Calculated properties

Calculations on MoPtTe4 (P-6m2) (biaxially strained by +2% in the (0001) plane, cell otherwise fixed) with rev-vdW-DF2 yield a mean distance to the closest neighbouring atom of 2.745 Å, a shortest Pt–neighbor distance in the first coordination shell of 2.717 Å and a maximum first-shell Pt–neighbour separation r_max of 2.717 Å.